Simulation summary

CdIn₂GeN₄ (I4̄2m)
functional: r2SCAN+rVV10
a-axis lattice thermal conductivity at room temperature (r2SCAN, phonon BTE): 38.10 W/m-K
r2SCAN lattice thermal conductivity κL in the b direction at room temperature from the phonon Boltzmann equation: 38.10 W/m-K
c-axis lattice thermal conductivity at room temperature from the Boltzmann transport equation with r2SCAN: 33.77 W/m-K
κ-weighted median phonon MFP (r2SCAN, BTE, 300 K): 231.7 nm
direction-averaged phonon thermal conductivity of the isotopically pure crystal at room temperature from the Boltzmann transport equation with r2SCAN: 38.71 W/m-K
4-phonon to total scattering rate ratio for heat-carrying modes (phonon BTE, r2SCAN, 300 K): 5.6 %

SrGa₂P₂ (R3̄m)
functional: r2SCAN
a-axis lattice thermal conductivity at room temperature (r2SCAN, phonon BTE): 11.63 W/m-K
r2SCAN lattice thermal conductivity κL in the b direction at room temperature from the phonon Boltzmann equation: 11.63 W/m-K
c-axis lattice thermal conductivity at room temperature from the Boltzmann transport equation with r2SCAN: 9.88 W/m-K
κ-weighted median phonon MFP (r2SCAN, BTE, 300 K): 51.9 nm
direction-averaged phonon thermal conductivity of the isotopically pure crystal at room temperature from the Boltzmann transport equation with r2SCAN: 11.27 W/m-K
4-phonon to total scattering rate ratio for heat-carrying modes (phonon BTE, r2SCAN, 300 K): 6.7 %